C3TaTiV (P3m1), neutral missing titanium atom, 24-atom supercell; LDA; electronic density of states near the Fermi level (within about 0.4 eV) 0.352 states/eV per atom
Ag8Si (C2/m); HSE (remark: doubtful); electronic density of states near the Fermi level (within about 0.4 eV) 0.224 states/eV per atom